First-principles data

We ran r2SCAN+rVV10 on K3AsS3 (space group P2_13, No. 198) and found that its isochoric specific heat at 298 K is 0.570 J/(g K). We ran DFT-r2SCAN on Na10SrSn12 (space group I-43m) and found that its static dielectric constant is 17. We ran r2SCAN with spin–orbit coupling on holes in Pb2VO2F5 (space group P-1) and found that its Seebeck coefficient at 300 K (doping 1e+18 per cm³) is 654 μV/K, its Seebeck coefficient at 300 K (doping 1e+19 per cm³) is 456 μV/K, its Seebeck coefficient at 300 K (doping 1e+20 per cm³) is 262 μV/K and its Seebeck coefficient at 300 K (doping 1e+21 per cm³) is 89 μV/K. When SrBiCuSe3 (space group P21/m) is calculated with r2SCAN+rVV10, the mean phonon frequency (Sr) is 105 cm-1, the mean phonon frequency (Bi) is 76 cm-1, the mean phonon frequency (Cu) is 99 cm-1 and the mean phonon frequency (Se) is 127 cm-1. We ran DFT-r2SCAN on NaLa2TaO6 (space group P21/c) and found that its electronic permittivity is 4.20, its ionic permittivity is 22.2, its refractive index is 2.05, its birefringence is 0.063, its reflectance below the gap is 0.118 and its electronic polarisability is 17.1 Å³ per formula unit. When SrZrSi2O7 (space group P21/c) is calculated with DFT-r2SCAN, the highest phonon frequency is 1118 cm-1, the highest longitudinal phonon frequency at gamma is 1118 cm-1, the mean phonon frequency is 450 cm-1, the Debye temperature of the mean phonon frequency is 862 K, the widest phonon gap is 141 cm-1 and the zero point energy is 83.6 meV/atom. We ran r2SCAN with spin–orbit coupling on p-type conduction in Bi2TbLi3 (space group P-3m1, No. 164) (remark: The undoped crystal's own electrons and holes change the coefficient by 10 μV/K or more up to 10²⁰ per cm³ at 300 K, up to 10²⁰ at 600 K and up to 10²⁰ at 900 K, and the second set's often at heavier doping and lower temperature too. Those values, of which some even have their sign reversed, hang on the overlap, and on giving electrons and holes the same relaxation time. r2SCAN can close a real gap. In the DFT code and without spin-orbit coupling, HSE06 gives these bands a gap of 0.02 eV) and found that its Seebeck coefficient at 600 K (doping 1e+18 per cm³) is -24 μV/K, its Seebeck coefficient at 600 K (doping 1e+19 per cm³) is -23 μV/K, its Seebeck coefficient at 600 K (doping 1e+20 per cm³) is -8 μV/K and its Seebeck coefficient at 600 K (doping 1e+21 per cm³) is 30 μV/K. When ZrS3 (space group P21/m) is calculated with r2SCAN+rVV10, the rms displacement along one axis at 298 K (Zr) is 0.079 Å and the rms displacement along one axis at 298 K (S) is 0.096 Å. We ran r2SCAN with spin–orbit coupling on GaAgGeSe4 (space group I-4, No. 82) and found that its undoped Seebeck coefficient (a, 900 K) is -676 μV/K and its undoped Seebeck coefficient (c, 900 K) is -651 μV/K. When LaFeO2(O2) (space group P-1) is calculated with r2SCAN+U (remark: has imaginary modes), the most imaginary phonon frequency is -98 cm-1 and the highest phonon frequency is 850 cm-1. When holes in Sr2P2Se6 (space group P21/c) is calculated with r2SCAN with spin–orbit coupling, the highest power factor over relaxation time (300 K) is 8.7 ×10¹⁰ W/(m K² s), the highest power factor over relaxation time (600 K) is 14 ×10¹⁰ W/(m K² s) and the highest power factor over relaxation time (900 K) is 15 ×10¹⁰ W/(m K² s). When MnPr2BaS5 (space group I4/mcm, No. 140) is calculated with DFT-r2SCAN (remark: 4f levels left out), the energy above hull is 0.0 meV/atom, the density is 4.82 g/cm³ and the net moment without 4f moments is 0.00 μB per formula unit. We ran r2SCAN+rVV10 on InSnTe (space group R-3m) (at 600 K) and found that its lattice thermal conductivity (a) is 2.6 W/(m K), its lattice thermal conductivity (b) is 2.6 W/(m K) and its lattice thermal conductivity (c) is 0.62 W/(m K). When InAlN2 (space group Pmc21) is calculated with DFT-r2SCAN, the largest Pockels coefficient is 1.44 pm/V, the largest n3r is 17.9 pm/V and the largest n3r over the permittivity along the field is 1.63 pm/V. We ran HSE06 with spin–orbit coupling on La3BiTe3 (space group R-3) and found that its undoped Seebeck coefficient (300 K) is -118 μV/K, its undoped Seebeck coefficient (600 K) is -80 μV/K and its undoped Seebeck coefficient (900 K) is -83 μV/K. When Si2BAs (space group I-42d, No. 122) is calculated with DFT-r2SCAN, the mean phonon frequency (Si) is 356 cm-1, the mean phonon frequency (B) is 619 cm-1 and the mean phonon frequency (As) is 206 cm-1. When K4P3 (space group Cmcm, No. 63) is calculated with HSE06 with spin–orbit coupling, the undoped carriers of each sign (300 K) is 2.2e+21 per cm³, the undoped carriers of each sign (600 K) is 2.2e+21 per cm³ and the undoped carriers of each sign (900 K) is 2.1e+21 per cm³. When SrTiGeO5 (space group P21/c) (at 300 K) is calculated with DFT-r2SCAN, the median free path (heat carriers) is 16 nm, the median speed (heat carriers) is 2.9 km/s and the median lifetime (heat carriers) is 4.6 ps. When Na3BaSr2Sb3 (space group Amm2) is calculated with r2SCAN+rVV10 (remark: without LO-TO splitting), the highest zone-center phonon is 195 cm-1. When electrons in SrCaZnAsP (space group Cmc21) is calculated with r2SCAN with spin–orbit coupling, the Seebeck coefficient at 300 K (doping 1e+18 per cm³) is -402 μV/K, the Seebeck coefficient at 300 K (doping 1e+19 per cm³) is -212 μV/K, the Seebeck coefficient at 300 K (doping 1e+20 per cm³) is -72 μV/K and the Seebeck coefficient at 300 K (doping 1e+21 per cm³) is -32 μV/K. When full-Heusler InMnCu2 is calculated with DFT-r2SCAN, the highest mode slope is 3.8 cm-1/GPa, the highest mode Gruneisen parameter is 2.17, the least Gruneisen parameter of modes from 50 cm-1 is 2.0 and the bulk modulus is 112 GPa. We ran DFT-HSE06 on the O 1s XPS peak of InOF (space group Fddd, No. 70) and found that its binding energy from the valence band top is 526.71 eV. We ran r2SCAN+U on MoInSrF6 (space group P-31c, No. 163) (remark: has imaginary modes; without LO-TO splitting) and found that its highest zone-center phonon is 489 cm-1. We ran DFT-r2SCAN on ZnY2S4 (space group Pnma, No. 62) and found that its mean longitudinal polar phonon is 39 meV. We ran r2SCAN+rVV10 on CuLa3GeSe7 (space group P6_3, No. 173) and found that its rms displacement at 298 K (Se, c) is 0.097 Å and its rms displacement at 298 K (Se, perpendicular to c) is 0.094 Å. We ran r2SCAN+rVV10 on InAgTeSe (space group I2_12_12_1, No. 24) and found that its highest mode slope is 6.2 cm-1/GPa, its highest mode Gruneisen parameter is 1.50, its least Gruneisen parameter of modes from 50 cm-1 is -1.1 and its bulk modulus is 48 GPa. When inverse spinel Ga2CoO4 (space group Imma, No. 74) (temp. 600 K) is calculated with r2SCAN+U, the frequency below which heat is carried (50%) is 75 cm-1 and the frequency below which heat is carried (90%) is 199 cm-1. When electron transport in In4S3 (space group Pnnm, No. 58) is calculated with HSE06 with spin–orbit coupling, the Seebeck coefficient at 900 K (doping 1e+18 per cm³) is -498 μV/K, the Seebeck coefficient at 900 K (doping 1e+19 per cm³) is -309 μV/K and the Seebeck coefficient at 900 K (doping 1e+20 per cm³) is -162 μV/K. When p-type conduction in γ-Ca2SiO4 is calculated with HSE06 with spin–orbit coupling, the Seebeck coefficient at 900 K (doping 1e+18 per cm³) is 816 μV/K, the Seebeck coefficient at 900 K (doping 1e+19 per cm³) is 618 μV/K, the Seebeck coefficient at 900 K (doping 1e+20 per cm³) is 419 μV/K and the Seebeck coefficient at 900 K (doping 1e+21 per cm³) is 222 μV/K. When electrons in Cu3VO4 (space group I-42m) is calculated with HSE06 with spin–orbit coupling, the Seebeck coefficient at 600 K (doping 1e+18 per cm³) is -593 μV/K, the Seebeck coefficient at 600 K (doping 1e+19 per cm³) is -398 μV/K, the Seebeck coefficient at 600 K (doping 1e+20 per cm³) is -229 μV/K and the Seebeck coefficient at 600 K (doping 1e+21 per cm³) is -132 μV/K. We ran DFT-r2SCAN on Sc2S3 (space group C2/m, No. 12) and found that its highest polar longitudinal frequency is 397 cm-1. We ran DFT-r2SCAN on GeAs2O7 (space group P-1, No. 2) and found that its electronic permittivity is 3.09, its ionic permittivity is 4.06, its refractive index is 1.76, its birefringence is 0.049, its reflectance below the gap is 0.075 and its electronic polarisability is 12.7 Å³ per formula unit.